Q: What does DFT (PBEsol) give for randomly placed Si atoms on Co sites in CoSi (P213) (6.2 per 100 lattice sites, or 12% of the Co sites) (remark: not fully relaxed)?
A: The shortest distance from Co to the nearest Co is 2.58 Å, the shortest distance from Co to the nearest Si is 2.18 Å and the shortest distance from Si to the nearest Si is 2.29 Å.